Crystal, Symmetry, Theory, Formation energy per atom [eV per atom], expt.
Sr₂CeZrO₆, "P2₁/c, monoclinic", DFT (r2SCAN), -3.5, -
NaSnP, "Pnma, orthorhombic", r2SCAN+rVV10, -0.3, -
NaCu₃O₄, "Pm-3n, cubic", DFT (r2SCAN), -0.9, -
strontium carbide-II, -, r2SCAN+rVV10, -0.1, SrC2 (I4/mmm): formation enthalpy -18 kcal/mol (298 K)
Zr3CCl8, Fmmm, DFT (r2SCAN), -1.8, -
HgSiSe₃, "Pnma, orthorhombic", DFT (r2SCAN), -0.4, -
BaLa2ZnSe5, P21/c, r2SCAN+rVV10, -2.0, -
Na₂LaSb₄O₁₂Br, "R-3, rhombohedral", r2SCAN+rVV10, -2.0, -